Calculated properties

With PBEsol on HSE06 geometries, we obtain for Sc on Zr's site next to interstitial H in monoclinic ZrO2 (P21/c) (charge -1, spin 1/2, about C1 symmetry, nucleus: Zr with 7 O at 2.04 to 2.29 Å, 3.39 Å from the atom with the most spin) (remark: not checked against measurements; this charge is never the stable one) a ⁹¹Zr nuclear quadrupole coupling constant (NQCC) of -19.8 MHz.